Simulation summary

PBEsol on r2SCAN geometries gives diffusion of interstitial Ir in tantalum nitride TaN (space group P-62m, hexagonal) (remark: not checked against measurements; may not be converged with the cell's size) a solution energy at the highest saddle (against bulk Ir) of 10.69 eV.
optB86b-vdW on r2SCAN geometries predicts that diffusion of interstitial Zn in Nb (space group Im-3m, cubic) (remark: not checked against measurements) has a solution energy at the highest saddle (against bulk Zn) of 3.26 eV.
RPBE on r2SCAN geometries gives diffusion of interstitial Cr in zirconium boride ZrB2 (space group P6/mmm, hexagonal) (remark: not checked against measurements; may not be converged with the cell's size) a solution energy at the highest saddle (against bulk Cr) of 10.39 eV.